Computed values

formula, symmetry, functional, remark, B/G, longitudinal wave velocity [km/s], shear sound velocity [km/s], mean sound velocity v_m [km/s], θ_D [K], amorphous limit of the lattice thermal conductivity [W/(m K)]
CsK2Cu3As2, R-3m, r²SCAN+rVV10, -, 1.83, 3.32, 1.87, 2.08, 211, 0.46
ErMgPd, P-62m, DFT (r2SCAN), "metallic, and in good metals electrons carry most of the heat", 3.93, 3.69, 1.61, 1.81, 196, 0.50
Ga2Nd, P6/mmm, DFT (r2SCAN), "metallic, and in good metals electrons carry most of the heat", 1.25, 4.80, 2.98, 3.29, 347, 0.75
Ru2SiW, P4/mmm, DFT (r2SCAN), "metallic, and in good metals electrons carry most of the heat", 1.97, 6.41, 3.53, 3.93, 492, 1.3
Cr2Pd9V, P4/mmm, DFT (r2SCAN), "metallic, and in good metals electrons carry most of the heat", 2.62, 4.96, 2.49, 2.80, 340, 0.92
NiMn2SnO6, P1, r²SCAN+U, -, 2.44, 6.87, 3.53, 3.96, 534, 1.6
HfN2Ti, P63/mmc, DFT (r2SCAN), "metallic, and in good metals electrons carry most of the heat", 1.41, 7.23, 4.36, 4.82, 652, 1.8
FePt5As, P4/mmm, DFT (r2SCAN), "metallic, and in good metals electrons carry most of the heat", 2.91, 4.35, 2.11, 2.37, 282, 0.76
Pd6TeV, P4/mmm, DFT (r2SCAN), "metallic, and in good metals electrons carry most of the heat", 3.49, 4.49, 2.04, 2.30, 274, 0.76
C9H13NO6S, P21, r²SCAN+rVV10, -, 3.02, 4.46, 2.14, 2.40, 342, 1.1
BPtRh2Sc, P4/mmm, DFT (r2SCAN), "metallic, and in good metals electrons carry most of the heat", 2.37, 5.56, 2.89, 3.24, 399, 1.1
Ca2GaNi2, Immm, DFT (r2SCAN), "metallic, and in good metals electrons carry most of the heat", 1.89, 4.69, 2.61, 2.91, 323, 0.77